[r²SCAN] tetragonal RhRuY₂ (space group P4/mmm, #123): PDOS(EF) of yttrium 4d orbitals per eV per atom of Y = 0.31, PDOS(EF) of ruthenium 4d orbitals per eV per atom of Ru = 0.44, PDOS(EF) of rhodium 4d orbitals per eV per atom of Rh = 0.27
[r²SCAN] orthorhombic Ni₂Y₃Si₃ (space group Cmcm, #63): PDOS(EF) of yttrium 4d orbitals per eV per atom of Y = 0.35, PDOS(EF) of nickel 3d orbitals per eV per atom of Ni = 0.33, PDOS(EF) of silicon 3p orbitals per eV per atom of Si = 0.19
[r²SCAN] orthorhombic Pt₃Ir₃Hf₂ (space group Pmmm, #47): PDOS(EF) of hafnium 5d orbitals per eV per atom of Hf = 0.12, PDOS(EF) of iridium 5d orbitals per eV per atom of Ir = 0.70, PDOS(EF) of platinum 5d orbitals per eV per atom of Pt = 0.42
[r²SCAN] FeB-type hafnium monosilicide: PDOS(EF) of hafnium 5d orbitals per eV per atom of Hf = 0.29, PDOS(EF) of silicon 3p orbitals per eV per atom of Si = 0.055
[r²SCAN] tetragonal Sn₃PtRh₄Sr₂ (space group P4̄m2, #115): PDOS(EF) of strontium 4d orbitals per eV per atom of Sr = 0.22, PDOS(EF) of rhodium 4d orbitals per eV per atom of Rh = 0.37, PDOS(EF) of platinum 5d orbitals per eV per atom of Pt = 0.48, PDOS(EF) of tin 5s orbitals per eV per atom of Sn = 0.047, PDOS(EF) of tin 5p orbitals per eV per atom of Sn = 0.27
[r²SCAN] orthorhombic ZnCuV₂ (space group Pmma, #51): PDOS(EF) of vanadium 3d orbitals per eV per atom of V = 0.76, PDOS(EF) of copper 3d orbitals per eV per atom of Cu = 0.094, PDOS(EF) of zinc 3d orbitals per eV per atom of Zn = 0.013
[r²SCAN] orthorhombic PtIr₄ (space group Immm, #71): PDOS(EF) of iridium 5d orbitals per eV per atom of Ir = 0.95, PDOS(EF) of platinum 5d orbitals per eV per atom of Pt = 0.85
[r²SCAN] hexagonal Zn₂Pd₃Y (space group P6/mmm, #191): PDOS(EF) of yttrium 4d orbitals per eV per atom of Y = 0.79, PDOS(EF) of palladium 4d orbitals per eV per atom of Pd = 0.17, PDOS(EF) of zinc 3d orbitals per eV per atom of Zn = 0.013